Simulation summary

| Formula | Symmetry | Case | experiment | Functional | Result |
|---|---|---|---|---|---|
| rock-salt SnSe | - | (111) biaxial strain, ε = +2.25% | - | CHGNet 0.3.0 (machine-learned potential) | energy relative to the unstrained structure 0.598 meV atom⁻¹; half-trace of the in-plane stress tensor (compression negative) 0.118 GPa |
| Li$_{2}$TlGaSe$_{4}$ | #121 | +1.5% [001]/[110] shear strain | - | vdW-DF2 | computed E$_{g}$ (direct) 0.702 eV |
| ZnAl$_{4}$P$_{4}$S | #160 | - | - | r²SCAN | E$_{f}$ -0.80 eV/atom |
| CdS | R3m | at 1.5 GPa | CdS (wurtzite, P63mc) at ambient pressure: electron mass 0.21 m_e (300 K) | r2SCAN+SOC | electron band mass 0.16 m₀ |